Computed values

Within r2SCAN+rVV10, Pd2Te3S [P63mc] is found to have a crystal density of 7.60 g/cm³, an energy relative to the most stable decomposition products of 81 meV per atom, an E_coh of 3.51 eV per atom and a Fermi-level density of states of 0.38 per eV per atom.
the radium zirconium tantalum oxide Ra2ZrTaO6 [R-3m] was studied in r2SCAN meta-GGA, where its cell volume per atom equals 15 Å^3/atom.
Within r2SCAN+rVV10, Al8O7Cl8 [P-1] is found to have a compression modulus of 51 GPa.
Mg2Nb2CSe2Cl2(0001) surface [P-3m1] was studied in r2SCAN+rVV10, where its surface formation energy equals 0.1 J m-2.
Within GGA-PBEsol, hcp Ir [P63/mmc] is found to have a crystal density of 22.62 g/cm³, an energy relative to the most stable decomposition products of 78 meV per atom and a Fermi-level density of states of 1.12 per eV per atom. In experiments on Ir (fcc, Fm-3m), the density is 22.56 g/cm³.
the copper beryllium gallium telluride CuBe2GaTe4 [I-42m] was studied in HSE06 with spin-orbit coupling, where its calculated Eg equals 1.3 eV.
Hf10SnO21 [P-1] was studied in GGA-PBEsol, where its shear modulus equals 81 GPa and its elastic modulus equals 210 GPa.
Within r2SCAN+rVV10, intermetallic RuInGa2 [P42/mnm] is found to have a crystal density of 7.89 g/cm³, an energy relative to the most stable decomposition products of 61 meV per atom, an E_coh of 4.13 eV per atom and a Fermi-level density of states of 0.06 per eV per atom.
The (100) surface of La3GaN [Imma] was studied in r2SCAN meta-GGA, where its electron work function equals 2.3 eV.
A neutral Rh-site vacancy (V_Rh) in magnesium nickel rhodium silicide Mg6Ni13Rh3Si7 [R3m] (Rh-rich regime) was studied in r2SCAN meta-GGA, where its formation energy E_f equals 1.5 eV.
Within r2SCAN+rVV10, the barium neodymium telluride BaNd18Te21 [P-62m] (remark: 4f levels left out) is found to have a calculated Eg of 0.0 eV.
Within r2SCAN+U, Ca2FeAlO5 [Pmc21] (element: O) is found to have a formation energy of a surface O vacancy of 2.98 eV.
the tantalum tungsten nickel nitride Ta3WNi2N [I41/amd] was studied in r2SCAN meta-GGA, where its crystal density equals 15.20 g/cm³, its energy relative to the most stable decomposition products equals 70 meV per atom, its E_coh equals 7.11 eV per atom and its Fermi-level density of states equals 0.23 per eV per atom.
Within r2SCAN meta-GGA, the zirconium tantalum indium carbide Zr2TaInC2 [P63/mmc] is found to have a calculated Eg of 0.0 eV.
Within r2SCAN+rVV10, TaTeSe [P-3m1] is found to have a crystal density of 8.57 g/cm³, an energy relative to the most stable decomposition products of 26 meV per atom, an E_coh of 5.17 eV per atom and a Fermi-level density of states of 0.13 per eV per atom.
intermetallic ZrWMo(013) surface [Imma] was studied in r2SCAN meta-GGA, where its surface formation energy equals 2.9 J m-2.
the manganese iron telluride MnFe4Te4 [Pmm2] was studied in r2SCAN meta-GGA, where its cell volume per atom equals 23 Å^3/atom.
Ti3B4Bi2 [Immm] was studied in r2SCAN+rVV10, where its magnetic moment equals 0.0 μB per atom.
Within r2SCAN meta-GGA, a (01-15) slab of bismuth magnesium titanate (Bi2MgTiO6) [R3] is found to have a surface formation energy of 0.9 J m-2.
AuGe16F31 [P1] (start: r²SCAN) was studied in GW (G₀W₀@r2SCAN), where its calculated Eg equals 4.4 eV.
intermetallic NbCuAg [Cmme] was studied in r2SCAN meta-GGA, where its crystal density equals 9.29 g/cm³, its energy relative to the most stable decomposition products equals 78 meV per atom, its E_coh equals 4.32 eV per atom and its Fermi-level density of states equals 0.44 per eV per atom.
The (21-30) surface of Ti2GaO [P63/mmc] was studied in r2SCAN meta-GGA, where its surface formation energy equals 1.6 J m-2.
the silver zirconium oxide Ag4ZrO5 [C2/m] was studied in r2SCAN meta-GGA, where its magnetic moment equals 0.0 μB per atom.
Within HSE06 hybrid DFT, the strontium calcium tungsten oxide SrCaW2O8 [P-1] is found to have an enthalpy of formation of -2.6 eV per atom.